Calculated properties

H4 I1 N1 (#129) by r2SCAN+rVV10 shifted to the HSE06 gap → refractive index at 589 nm (across c) 1.89, refractive index at 589 nm (along c) 1.88; vs measured: H4 I1 N1 (cubic, Fm-3m): refractive index = 1.7031 (at 589 nm, 298 K)